Simulation summary

bimolecular gas-phase exchange SiF4 + AlI3 → SiF3I + AlFI2 / transition-state theory with Eckart tunneling on r2SCAN-D4//ωB97X-D3(BJ) (remark: not checked against measurements) / log10(k∞/cm³ molecule⁻¹ s⁻¹) at 100 °C: -20.2 / log10(k∞/cm³ molecule⁻¹ s⁻¹) at 200 °C: -18.9 / log10(k∞/cm³ molecule⁻¹ s⁻¹) at 300 °C: -18.1 / log10(k∞/cm³ molecule⁻¹ s⁻¹) at 400 °C: -17.5
bimolecular gas-phase exchange ZrF4 + SiH(CH3)3 → ZrHF3 + SiF(CH3)3 / transition-state theory with Eckart tunneling on PW6B95-D3(BJ)//ωB97X-D3(BJ) (remark: not checked against measurements) / log10(k∞/cm³ molecule⁻¹ s⁻¹) at 100 °C: -25.1 / log10(k∞/cm³ molecule⁻¹ s⁻¹) at 200 °C: -22.8 / log10(k∞/cm³ molecule⁻¹ s⁻¹) at 300 °C: -21.3 / log10(k∞/cm³ molecule⁻¹ s⁻¹) at 400 °C: -20.3
gas-phase addition of SiH4 to MoO2(acac)2 giving Mo(SiH3O)(acac)2(OH), acac: acetylacetonate / transition-state theory with Eckart tunneling on PBE0-D3(BJ)//ωB97X-D3(BJ) (ωB97X-V for some structures) (remark: not checked against measurements; needs a change of spin, so may be far slower; may be far slower at low pressure; a path in another spin may be far faster) / singlet-channel log₁₀[k∞(100 °C)/(cm³ molecule⁻¹ s⁻¹)]: -29.1 / singlet-channel log₁₀[k∞(200 °C)/(cm³ molecule⁻¹ s⁻¹)]: -26.0 / singlet-channel log₁₀[k∞(300 °C)/(cm³ molecule⁻¹ s⁻¹)]: -23.8 / singlet-channel log₁₀[k∞(400 °C)/(cm³ molecule⁻¹ s⁻¹)]: -22.3
the gas-phase protolysis W(OH)Cl5 + H2O → W(OH)2Cl4 + HCl / transition-state theory with Eckart tunneling on ωB97M-V//ωB97X-D3(BJ) (remark: this method missed its lab check on rates) / log10(k∞/cm³ molecule⁻¹ s⁻¹) at 100 °C: -23.0 / log10(k∞/cm³ molecule⁻¹ s⁻¹) at 200 °C: -21.2 / log10(k∞/cm³ molecule⁻¹ s⁻¹) at 300 °C: -19.9 / log10(k∞/cm³ molecule⁻¹ s⁻¹) at 400 °C: -19.0
protolytic cleavage of a ligand from ReF6 by (CH3)3CNH2 yielding Re((CH3)3CNH)F5 and HF in the gas phase / transition-state theory with Eckart tunneling on PBE0-D3(BJ)//ωB97X-D3(BJ) (remark: the same calculation in ωB97M-V missed its lab check on rates; strong spin-orbit coupling is left out) / log10(k∞/cm³ molecule⁻¹ s⁻¹) at 100 °C: -21.8 / log10(k∞/cm³ molecule⁻¹ s⁻¹) at 200 °C: -20.5 / log10(k∞/cm³ molecule⁻¹ s⁻¹) at 300 °C: -19.7 / log10(k∞/cm³ molecule⁻¹ s⁻¹) at 400 °C: -19.0
gas-phase reaction MoO2Br2 + SiCl(OSiH3)3 → MoO(OSi(OSiH3)3)Br2Cl, second reactant: a molecular model of a chloride; surface modeled: silica / transition-state theory with Eckart tunneling on r2SCAN-D4//ωB97X-D3(BJ) (remark: not checked against measurements; another of the model's groups binds in the highest saddle, which may lie too low) / log10(k∞/cm³ molecule⁻¹ s⁻¹) at 100 °C: -28.0 / log10(k∞/cm³ molecule⁻¹ s⁻¹) at 200 °C: -25.8 / log10(k∞/cm³ molecule⁻¹ s⁻¹) at 300 °C: -24.3 / log10(k∞/cm³ molecule⁻¹ s⁻¹) at 400 °C: -23.2
Ta(OH)2I3 + H2O → Ta(OH)3I2 + HI (gas-phase protonolysis) / transition-state theory with Eckart tunneling on CCSD(T)//ωB97X-D3(BJ) (remark: the same calculation in ωB97M-V missed its lab check on rates; overstated, as the saddle lies below the reactants; its basis overbinds saddles with such heavy atoms, so the barrier is probably too low) / log10(k∞/cm³ molecule⁻¹ s⁻¹) at 100 °C: -13.8 / log10(k∞/cm³ molecule⁻¹ s⁻¹) at 200 °C: -13.9 / log10(k∞/cm³ molecule⁻¹ s⁻¹) at 300 °C: -13.9 / log10(k∞/cm³ molecule⁻¹ s⁻¹) at 400 °C: -13.9
bimolecular gas-phase exchange IrCl(CO)3 + SiH2Cl2 → IrH(CO)3 + SiHCl3 / transition-state theory with Eckart tunneling on PBE0-D3(BJ)//ωB97X-D3(BJ) (remark: not checked against measurements) / log10(k∞/cm³ molecule⁻¹ s⁻¹) at 100 °C: -18.9 / log10(k∞/cm³ molecule⁻¹ s⁻¹) at 200 °C: -18.2 / log10(k∞/cm³ molecule⁻¹ s⁻¹) at 300 °C: -17.7 / log10(k∞/cm³ molecule⁻¹ s⁻¹) at 400 °C: -17.3
the gas-phase protolysis InCl3 + CH3C(O)OH → In(CH3C(O)O)Cl2 + HCl / transition-state theory with Eckart tunneling on ωB97M-V//ωB97X-D3(BJ) (remark: this method missed its lab check on rates; overstated, as the saddle lies below the reactants) / log10(k∞/cm³ molecule⁻¹ s⁻¹) at 100 °C: -13.2 / log10(k∞/cm³ molecule⁻¹ s⁻¹) at 200 °C: -13.4 / log10(k∞/cm³ molecule⁻¹ s⁻¹) at 300 °C: -13.5 / log10(k∞/cm³ molecule⁻¹ s⁻¹) at 400 °C: -13.6
gas-phase abstraction Mo(PhMe)2 + CH3 → Mo(cyclo[C(CH2)CHCHCHCHCH])(PhMe) + CH4 / transition-state theory with Eckart tunneling on PW6B95-D3(BJ)//ωB97X-D3(BJ) (remark: not checked against measurements) / log10(k∞/cm³ molecule⁻¹ s⁻¹) at 100 °C: -17.9 / log10(k∞/cm³ molecule⁻¹ s⁻¹) at 200 °C: -17.0 / log10(k∞/cm³ molecule⁻¹ s⁻¹) at 300 °C: -16.4 / log10(k∞/cm³ molecule⁻¹ s⁻¹) at 400 °C: -15.9
insertion reaction Si(CH3)4 + SiCl2 → CH3Si(CH3)2SiCl2CH3 in the gas phase / transition-state theory with Eckart tunneling on ωB97M-V//ωB97X-D3(BJ) (remark: this method missed its lab check on rates; may be far slower at low pressure) / log10(k∞/cm³ molecule⁻¹ s⁻¹) at 100 °C: -30.9 / log10(k∞/cm³ molecule⁻¹ s⁻¹) at 200 °C: -27.6 / log10(k∞/cm³ molecule⁻¹ s⁻¹) at 300 °C: -25.3 / log10(k∞/cm³ molecule⁻¹ s⁻¹) at 400 °C: -23.7
bimolecular gas-phase exchange WH(CH3)5 + SiH4 → WH2(CH3)4 + SiH3CH3 / transition-state theory with Eckart tunneling on PBE0-D3(BJ)//ωB97X-D3(BJ) (remark: not checked against measurements) / log10(k∞/cm³ molecule⁻¹ s⁻¹) at 100 °C: -18.7 / log10(k∞/cm³ molecule⁻¹ s⁻¹) at 200 °C: -17.8 / log10(k∞/cm³ molecule⁻¹ s⁻¹) at 300 °C: -17.3 / log10(k∞/cm³ molecule⁻¹ s⁻¹) at 400 °C: -16.8
SiF4 + CH3CH2OH → SiF3OCH2CH3 + HF (gas-phase protonolysis) / transition-state theory with Eckart tunneling on r2SCAN-D4//ωB97X-D3(BJ) (remark: the same calculation in ωB97M-V missed its lab check on rates) / log10(k∞/cm³ molecule⁻¹ s⁻¹) at 100 °C: -23.1 / log10(k∞/cm³ molecule⁻¹ s⁻¹) at 200 °C: -21.3 / log10(k∞/cm³ molecule⁻¹ s⁻¹) at 300 °C: -20.0 / log10(k∞/cm³ molecule⁻¹ s⁻¹) at 400 °C: -19.1
WOF4 + CH3CH2OH → WO(CH3CH2O)F3 + HF (gas-phase protonolysis) / transition-state theory with Eckart tunneling on PBE0-D3(BJ)//ωB97X-D3(BJ) (remark: the same calculation in ωB97M-V missed its lab check on rates; overstated, as the saddle lies below the reactants) / log10(k∞/cm³ molecule⁻¹ s⁻¹) at 100 °C: -14.1 / log10(k∞/cm³ molecule⁻¹ s⁻¹) at 200 °C: -14.2 / log10(k∞/cm³ molecule⁻¹ s⁻¹) at 300 °C: -14.3 / log10(k∞/cm³ molecule⁻¹ s⁻¹) at 400 °C: -14.3
W(NH2)2Cl4 + NH3 → W(NH2)3Cl3 + HCl (gas-phase protonolysis) / transition-state theory with Eckart tunneling on PW6B95-D3(BJ)//ωB97X-D3(BJ) (remark: the same calculation in ωB97M-V missed its lab check on rates) / log10(k∞/cm³ molecule⁻¹ s⁻¹) at 100 °C: -18.4 / log10(k∞/cm³ molecule⁻¹ s⁻¹) at 200 °C: -17.4 / log10(k∞/cm³ molecule⁻¹ s⁻¹) at 300 °C: -16.7 / log10(k∞/cm³ molecule⁻¹ s⁻¹) at 400 °C: -16.3
Rh(C2H4)2Cp + PH3 → Rh(C2H4)2(PH2) + CpH (gas phase) / transition-state theory with Eckart tunneling on PW6B95-D3(BJ)//ωB97X-D3(BJ) (remark: the same calculation in ωB97M-V missed its lab check on rates) / log10(k∞/cm³ molecule⁻¹ s⁻¹) at 100 °C: -32.7 / log10(k∞/cm³ molecule⁻¹ s⁻¹) at 200 °C: -28.7 / log10(k∞/cm³ molecule⁻¹ s⁻¹) at 300 °C: -26.1 / log10(k∞/cm³ molecule⁻¹ s⁻¹) at 400 °C: -24.2
gas-phase protolysis SiH2(N(CH3)2)(NH2) + NH3 → SiH(N(CH3)2)(NH2)2 + H2 / transition-state theory with Eckart tunneling on r2SCAN-D4//ωB97X-D3(BJ) (remark: the same calculation in ωB97M-V missed its lab check on rates) / log10(k∞/cm³ molecule⁻¹ s⁻¹) at 100 °C: -30.6 / log10(k∞/cm³ molecule⁻¹ s⁻¹) at 200 °C: -27.3 / log10(k∞/cm³ molecule⁻¹ s⁻¹) at 300 °C: -25.1 / log10(k∞/cm³ molecule⁻¹ s⁻¹) at 400 °C: -23.5
SiHCl2OH + H2O → SiHCl(OH)2 + HCl (gas-phase protonolysis) / transition-state theory with Eckart tunneling on r2SCAN-D4//ωB97X-D3(BJ) (remark: the same calculation in ωB97M-V missed its lab check on rates; part of the path wasn't followed, so the barrier may be higher) / log10(k∞/cm³ molecule⁻¹ s⁻¹) at 100 °C: -20.9 / log10(k∞/cm³ molecule⁻¹ s⁻¹) at 200 °C: -19.5 / log10(k∞/cm³ molecule⁻¹ s⁻¹) at 300 °C: -18.5 / log10(k∞/cm³ molecule⁻¹ s⁻¹) at 400 °C: -17.8
the gas-phase abstraction NbF5 + GeH3 → NbF4 + GeH3F / transition-state theory with Eckart tunneling on PBE0-D3(BJ)//ωB97X-D3(BJ) (remark: not checked against measurements) / log10(k∞/cm³ molecule⁻¹ s⁻¹) at 100 °C: -15.2 / log10(k∞/cm³ molecule⁻¹ s⁻¹) at 200 °C: -14.8 / log10(k∞/cm³ molecule⁻¹ s⁻¹) at 300 °C: -14.5 / log10(k∞/cm³ molecule⁻¹ s⁻¹) at 400 °C: -14.3
the gas-phase protolysis Ga(CH3)3 + CH3SH → Ga(CH3S)(CH3)2 + CH4 / transition-state theory with Eckart tunneling on CCSD(T)//ωB97X-D3(BJ) (remark: the same calculation in ωB97M-V missed its lab check on rates; its basis overbinds saddles with such heavy atoms, so the barrier is probably too low) / log10(k∞/cm³ molecule⁻¹ s⁻¹) at 100 °C: -20.3 / log10(k∞/cm³ molecule⁻¹ s⁻¹) at 200 °C: -19.1 / log10(k∞/cm³ molecule⁻¹ s⁻¹) at 300 °C: -18.2 / log10(k∞/cm³ molecule⁻¹ s⁻¹) at 400 °C: -17.5
gas-phase oxidative addition of H2S to MoCl4 to form MoH(SH)Cl4 / transition-state theory with Eckart tunneling on PBE0-D3(BJ)//ωB97X-D3(BJ) (remark: the same calculation in ωB97M-V missed its lab check on rates; needs a change of spin, so may be far slower; another path, which needs no crossing of spins, may set the rate; may be far slower at low pressure) / singlet-channel log₁₀[k∞(100 °C)/(cm³ molecule⁻¹ s⁻¹)]: -29.2 / singlet-channel log₁₀[k∞(200 °C)/(cm³ molecule⁻¹ s⁻¹)]: -25.9 / singlet-channel log₁₀[k∞(300 °C)/(cm³ molecule⁻¹ s⁻¹)]: -23.8 / singlet-channel log₁₀[k∞(400 °C)/(cm³ molecule⁻¹ s⁻¹)]: -22.2
gas-phase abstraction pathway from SiH2I2 + NH2 to SiHI2 + NH3 / transition-state theory with Eckart tunneling on CCSD(T)//ωB97X-D3(BJ) (remark: this method's rates of abstraction were about tenfold off measurements; its basis overbinds saddles with such heavy atoms, so the barrier is probably too low) / log10(k∞/cm³ molecule⁻¹ s⁻¹) at 100 °C: -14.6 / log10(k∞/cm³ molecule⁻¹ s⁻¹) at 200 °C: -14.2 / log10(k∞/cm³ molecule⁻¹ s⁻¹) at 300 °C: -13.9 / log10(k∞/cm³ molecule⁻¹ s⁻¹) at 400 °C: -13.7
SiH2Cl2 + HBr → SiHBrCl2 + H2 (gas-phase protonolysis) / transition-state theory with Eckart tunneling on PBE0-D3(BJ)//ωB97X-D3(BJ) (remark: the same calculation in ωB97M-V missed its lab check on rates) / log10(k∞/cm³ molecule⁻¹ s⁻¹) at 100 °C: -31.4 / log10(k∞/cm³ molecule⁻¹ s⁻¹) at 200 °C: -27.5 / log10(k∞/cm³ molecule⁻¹ s⁻¹) at 300 °C: -24.9 / log10(k∞/cm³ molecule⁻¹ s⁻¹) at 400 °C: -23.0
gas-phase ligand exchange Ti(N(CH3)2)3Cp + Si2H6 → TiH(N(CH3)2)2Cp + CH3N(CH3)SiH2SiH3 / transition-state theory with Eckart tunneling on PW6B95-D3(BJ)//ωB97X-D3(BJ) (remark: not checked against measurements) / log10(k∞/cm³ molecule⁻¹ s⁻¹) at 100 °C: -22.6 / log10(k∞/cm³ molecule⁻¹ s⁻¹) at 200 °C: -21.3 / log10(k∞/cm³ molecule⁻¹ s⁻¹) at 300 °C: -20.4 / log10(k∞/cm³ molecule⁻¹ s⁻¹) at 400 °C: -19.7